Simulation summary

hexagonal lithium tantalum telluride (LiTaTe2) (P63/mmc, #194), (10-13) surface; r2SCAN+rVV10; surface energy per unit area: 0.7 J m-2
monoclinic hafnium tin oxide (Hf2SnO5) (P21/c, #14), (100) surface; r2SCAN meta-GGA; surface energy per unit area: 0.1 J m-2
orthorhombic TiRuIrAl intermetallic (Pmma, #51); r2SCAN meta-GGA; average volume per atom: 14 A^3/atom
monoclinic HfAlLaCaO6 (P21, #4); r2SCAN meta-GGA; shear modulus μ: 97 GPa; elastic modulus (E): 249 GPa
rhombohedral molybdenum oxide (Mo4O11) (R-3m, #166); r2SCAN+rVV10 (remark: the magnetic order is undecided); max. atomic moment: 0.16 μ_B; saturation magnetization: 0.03 T; absolute spin polarisation at the Fermi level: 5 %; min(E_non-FM) − E_FM: 2 meV per magnetic atom
NaLi5Co8Al10 (P4mm); DFT (PBEsol); bulk modulus B_0: 33 GPa
Rh11PdIn20Ga4Te4 (Amm2); r2SCAN meta-GGA; average volume per atom: 20 A^3/atom
SrB2O4 (Pbcn); HSE06 hybrid DFT; theoretical smallest direct band-gap energy E_g,dir: 6.94 eV; theoretical SOC-corrected band gap: 6.83 eV
RhSnCl5 (P212121); r2SCAN meta-GGA; bulk modulus B_0: 6 GPa
Sc2AlSb3O12 (P21/c); r2SCAN+rVV10; E_f: -2.5 eV per atom
triclinic Zr2Si2Te3S4 (P-1, #2); HSE06 hybrid DFT; theoretical E_gap: 0.5 eV
hexagonal CuY3SiSe7 (P63, #173); HSE06 hybrid DFT; theoretical smallest direct band-gap energy E_g,dir: 2.63 eV; density: 5.49 g/cm3; energy above the lowest-energy combination of other phases: 2 meV per atom; vs lab value: density = 5.565 g/cm³ (hexagonal, calculated from X-ray cell)
triclinic zirconium molybdenum oxide (Zr2MoO6) (P-1, #2); r2SCAN+U (remark: the magnetic order is undecided); max. atomic moment: 1.15 μ_B; saturation magnetization: 0.23 T; min(E_non-FM) − E_FM: 0.0 meV per magnetic atom
hexagonal sodium nickel tin telluride (NaNi2SnTe2) (P-6m2, #187); r2SCAN meta-GGA; average volume per atom: 22 A^3/atom
cubic nickel ruthenium antimonide (NiRuSb6) (Pn-3, #201), (201) surface, no spin; r2SCAN meta-GGA; surface energy per unit area: 0.9 J m-2
Na3W4O12 (Im-3); r2SCAN meta-GGA; magnetization M: 0.0 μ_B/atom
orthorhombic beryllium tin arsenide (BeSnAs2) (Pna21, #33); r2SCAN meta-GGA; magnetization M: 0.0 μ_B/atom
inverse perovskite InLa3N; r2SCAN meta-GGA; magnetization M: 0.0 μ_B/atom
orthorhombic lanthanum nickel oxide (La4NiO8) (Cmmm, #65); r2SCAN+U; E_f: -3.1 eV per atom
tetragonal Pt2NiGa intermetallic (P4/mmm, #123), (111) surface, sites: 1; RPA, on RPBE's structures; hydrogen adsorption energy in the random phase approximation: -0.47 eV
orthorhombic terbium ruthenium phosphide (TbRu2P) (Pnma, #62); r2SCAN meta-GGA; bulk modulus B_0: 181 GPa
SrCd2As2 (Pnma); r2SCAN+rVV10; density: 5.99 g/cm3; energy above the lowest-energy combination of other phases: 108 meV per atom; crystal binding energy relative to isolated atoms: 2.82 eV per atom
monoclinic titanium tantalum selenide (TiTaSe4) (P2/m, #10); rev-vdW-DF2; average volume per atom: 22 A^3/atom
CuAl2Cr3S8 (R3m); r2SCAN meta-GGA; density: 3.59 g/cm3; energy above the lowest-energy combination of other phases: -4 meV per atom; crystal binding energy relative to isolated atoms: 4.33 eV per atom